Calculated properties

[r2SCAN+rVV10] Mg3Be2Te5 (magnesium beryllium telluride) in Cmc2_1, #36: magnetic moment = 0.0 μB per atom
[r2SCAN] Y-Mn-Fe compound YMn8Fe4 in Cm, #8: magnetic moment = 0.1 μB per atom
[r2SCAN] Nb2Co3Si (niobium cobalt silicide) in P6_3/mmc, #194 (remark: the magnetic order is undecided): magnetic moment = 0.0 μB per atom
[PBE] PbHfO3 (lead hafnium oxide) in Ima2, #46: magnetic moment = 0.0 μB per atom
[r2SCAN+rVV10] Cs2FeSbS4 in C2, #5: magnetic moment = 0.0 μB per atom
[r2SCAN] EuOs2B2 (europium osmium boride) in Fddd, #70: magnetic moment = 1.2 μB per atom
[PBE] TlTeS2 in C2/m, #12: magnetic moment = 0.0 μB per atom
[r2SCAN] Zr-Rh-Sn compound Zr2Rh2Sn in P4/mbm, #127: magnetic moment = 0.0 μB per atom
[PBE] D019 Co3Pt: magnetic moment = 1.4 μB per atom
[PBE0] ordered Cs0.25Rb0.75Cl in Im-3m, #229: magnetic moment = 0.0 μB per atom
[r2SCAN] Ni15Al4Sb (nickel aluminum antimonide) in P4/mmm, #123 (remark: the magnetic order is undecided): magnetic moment = 0.0 μB per atom
[r2SCAN] CsZnSb (cesium zinc antimonide) in P6_3/mmc, #194: magnetic moment = 0.0 μB per atom
[r2SCAN] Ta5B3N in P21/m: magnetic moment = 0.0 μB per atom
[r2SCAN] LiPaF6 (lithium protactinium fluoride) in Fm-3m, #225: magnetic moment = 0.0 μB per atom
[r2SCAN+U] PbCuMn2O6 (lead copper manganese oxide) in Cmmm, #65: magnetic moment = 0.5 μB per atom
[LDA] ordered NbSe1.5S0.5 in P3m1, #156: magnetic moment = 0.0 μB per atom